Simulation summary

Q: What does r2SCAN+rVV10 give for HgPo (mercury polonide) in P3₁21, no. 152?
A: The shear modulus of elasticity is 13 GPa and the E-modulus is 33 GPa.

Q: What does HSE06 give for La₃OsI₃ in I4₁32, no. 214?
A: The calculated electronic band gap is 0.00 eV.